| Compound | Space group | Functional | V_zz at the K nucleus [×10²¹ V/m²] | EFG asymmetry (K) | Magnitude of the K quadrupole coupling constant [MHz] | Highest ν_NQR(K) [MHz] | V_zz at the Li nucleus [×10²¹ V/m²] | EFG asymmetry (Li) |
|---|---|---|---|---|---|---|---|---|
| KLiBi2F8 | P-1, no. 2 | r²SCAN | 1.11 | 0.73 | 1.62 | 0.881 | -0.33 | 0.18 |